Calculated properties

PBEsol run on MgF2 (magnesium difluoride) (P42/mnm), at the lattice parameters of MnF2 finished: shear modulus (Hill average) = 34.95 GPa, Young's modulus (Hill average) = 81.86 GPa, elastic constant C11 = 66.33 GPa, elastic constant C12 = 20.76 GPa, elastic constant C13 = 24.98 GPa; vs lab value: unstrained MgF2 (rutile, P42/mnm): shear modulus 55.06 GPa (polycrystal, 298 K, ultrasonic pulse); unstrained MgF2 (tetragonal, P42/mnm): Young's modulus 138.5 GPa
r2SCAN run on L12-ordered Cu3Ag, under biaxial strain of +1% in the (001) plane finished: density = 9.501 g/cm³, mean distance to the nearest neighbour = 2.632 Å, shortest distance from Cu to its first shell of neighbours = 2.632 Å, longest distance from Cu to its first shell of neighbours = 2.664 Å, strain normal to the (001) plane = -1.438 %
PET-OMAD-S (machine-learned potential) run on TiTaMo2 (P4/mmm) finished: bulk modulus = 183 GPa
PBEsol run on NaCaHfNbO6 (F-43m) finished: mean electron effective mass = 0.49 m_e